CoMoCu in P4/nmm was studied in EAM (force field), where its VRH shear modulus G equals 58.70 GPa, its modulus of elasticity (Hill average) equals 155.8 GPa, its second-order elastic constant C11 equals 202.0 GPa, its second-order elastic constant C12 equals 133.3 GPa, its second-order elastic constant C13 equals 127.6 GPa and its second-order elastic constant C33 equals 176.4 GPa.

NaCaLuF₆ in #143 was studied in DFT (PBEsol), where its theoretical VBM–CBM gap equals 7.24 eV.

Within vdW-DF-C09, HfSnS₄ in #156 (+0.75% biaxial strain in the (0001) plane) is found to have a theoretical VBM–CBM gap of 0.87 eV.

Zr₅RuAl₄ in #123 was studied in PET-MAD-S 1.6 (machine-learned potential) (remark: without LO-TO splitting), where its highest-frequency Γ mode without LO–TO splitting equals 305 cm⁻¹.

CaIrAl₄Si₂ in #123 was studied in hybrid DFT (HSE06), where its DOS near EF (about ±0.2 eV) equals 0.157 states/eV per atom, its VRH shear modulus G equals 57.57 GPa, its modulus of elasticity (Hill average) equals 145.4 GPa, its second-order elastic constant C11 equals 169.1 GPa, its second-order elastic constant C12 equals 64.79 GPa and its second-order elastic constant C13 equals 66.17 GPa.

Within hybrid DFT (HSE06), Al₇Sn₃ in #12 (remark: doubtful) is found to have a DOS near EF (about ±0.2 eV) of 0.363 states/eV per atom.

Within DFT (r2SCAN), In₃AlPAs₃ in #160 (remark: without LO-TO splitting) is found to have a highest-frequency Γ mode without LO–TO splitting of 363 cm⁻¹.

Mg₂InN in #166 was studied in DFT (r2SCAN), where its enthalpy of formation equals -0.57 eV/atom.

ScBi₂O₄Br in #123 was studied in DFT (PBEsol), where its εs equals 28.0.

Within HSEsol, InGaSTe in #164 (-1.5% biaxial strain in the (0001) plane) is found to have a theoretical VBM–CBM gap of 0.34 eV.

Within hybrid DFT (HSE06), Zr₂N₂O in #12 is found to have a lowest zone-center optical phonon frequency (negative if imaginary) of 128.3 cm⁻¹.

AlSc₄InN₆ in #156 was studied in DFT (PBEsol), where its theoretical smallest valence-to-conduction band gap at the same k-point equals 1.122 eV.

Within DFT (r2SCAN), Fr₂AgGaF₆ in #225 is found to have an electron band mass of 0.42 m_0.

Within r2SCAN+D3(BJ), V₆PtZn in #200 is found to have a theoretical VBM–CBM gap of 0.00 eV.

Within DFT (PBEsol), Pb₃Sn₃Se₂Te₄ in #12 (+3% biaxial strain in the (010) plane) is found to have a volume of 31.8 Å^3/atom.

Zn₄SSeTe₂ in #111 was studied in DFT (r2SCAN) (remark: without LO-TO splitting), where its highest-frequency Γ mode without LO–TO splitting equals 265 cm⁻¹.